First-principles data

At the PET-MAD-S 1.6+D3(BJ) (machine-learned potential) level, marcasite FeS2 (space group Pnnm) (+0.8% uniaxial strain along [001]) shows a lowest q = 0 optical phonon frequency ν_opt (minus sign if imaginary) of 200.5 cm⁻¹. At the DFT-PBE level, LuO₃Y (space group P3m1) (+3.6% biaxial strain in the (0001) plane) shows a lowest q = 0 optical phonon frequency ν_opt (minus sign if imaginary) of 114.1 cm⁻¹, a ⟨ε∞⟩ of 4.408, a directionally averaged long-wavelength refractive index of 2.100 and a double refraction (ne − no) of -0.009. At the PET-OMat-S (machine-learned potential) level, CoCuSc₂V₂ (space group P4/mmm) shows a lowest q = 0 optical phonon frequency ν_opt (minus sign if imaginary) of 90.26 cm⁻¹. At the DFT-PBE level, antifluorite K₂S shows a lowest q = 0 optical phonon frequency ν_opt (minus sign if imaginary) of 123.5 cm⁻¹ and a ⟨ε∞⟩ of 3.099. According to GFN1-xTB (tight binding), Al₄As₂PSb (space group Pmm2) has a lowest q = 0 optical phonon frequency ν_opt (minus sign if imaginary) of -30.14 cm⁻¹. At the SevenNet-0+D3(BJ) (machine-learned potential) level, NaCl-type GaN (-3% biaxial strain in the (001) plane) shows a lowest q = 0 optical phonon frequency ν_opt (minus sign if imaginary) of -233.3 cm⁻¹. According to PBE+D3(BJ), BiSbSe2Te (space group R3m) (+2.4% biaxial strain in the (0001) plane, other dimensions held) has a lowest q = 0 optical phonon frequency ν_opt (minus sign if imaginary) of 46.06 cm⁻¹. At the GFN1-xTB (tight binding) level, Si₃Sn (space group P3̄m1) (-1.5% biaxial strain in the (10-10) plane) shows a lowest q = 0 optical phonon frequency ν_opt (minus sign if imaginary) of 23.56 cm⁻¹.